First-principles data

| crystal | space group | theory | result | experimental value |
|---|---|---|---|---|
| TlPa3O8 | P-3m1 | r2SCAN+rVV10 | shear modulus 48 GPa; Young's modulus E 126 GPa | - |
| CrTi23O48 | P1, no. 1 | r2SCAN+U | shear modulus 68 GPa; Young's modulus E 183 GPa | - |
| Sn3O2I2 | Pnma, no. 62 | HSE06 | calculated band-gap energy 2.01 eV | - |
| La6NbO12 | R-3, no. 148 | PBEsol | shear modulus 45 GPa; Young's modulus E 122 GPa | - |
| HfAl8C7 | R-3m, no. 166 | HSE06 | calculated lowest direct bandgap 1.29 eV; calculated band gap including spin-orbit coupling 0.53 eV | - |
| SmAcO2I2 | Pmma | r2SCAN | ρ_calc 6.58 g/cc; energy relative to the most stable decomposition products 15 meV/atom | - |
| InNb3O8 | P-1, no. 2 | HSE06 | calculated band-gap energy 1.74 eV | - |
| LaSi | Cmcm, no. 63 | PBEsol | ρ_calc 5.61 g/cc; energy relative to the most stable decomposition products 15 meV/atom; density of states at the Fermi energy 0.80 per eV per atom | LaSi (orthorhombic, Pnma): density 5.386 g/cm³ (X-ray density) |